Calculated properties

Calculations on trigonal Cd5HgTe6 (space group No. 156) with PBEsol yield a formation energy from the elements of -0.34 eV atom⁻¹.
Calculations on trigonal BAl2P2As (space group No. 156) with PBEsol on HSE06 bands + SOC yield a spherically averaged electron mobility μn (300 K) of 407.0 cm²/(V s), a μe,ab (300 K) of 433.1 cm²/(V s), an electron mobility μe in the c direction at room temperature of 354.7 cm²/(V s), a Tr(μh)/3 at room temperature of 234.5 cm²/(V s), a 300 K ab-plane hole mobility μh of 332.6 cm²/(V s) and a hole mobility parallel to c at room temperature of 38.32 cm²/(V s).
With PBEsol, we obtain for monoclinic Cu2CdGeSeSTe2 (space group No. 8) a density of states within about 0.4 eV of the Fermi energy of 0.137 states/eV per atom, a maximum zone-centre vibrational frequency of the computational cell of 308.6 1/cm and a mixing energy relative to Cu2CdGeSe2Te2 and Cu2CdGeS2Te2 in the Fmm2 structure of -2.006 meV atom⁻¹.
Calculations on Cd5ZnTeS3Se2 (space group Cm) with r2SCAN yield a direction-averaged hole mass mh (harmonic mean) of 0.332 m0 and a mixing energy relative to Cd5ZnS4Se2 and Cd5ZnTe4Se2 in the Cm structure of 24.53 meV atom⁻¹.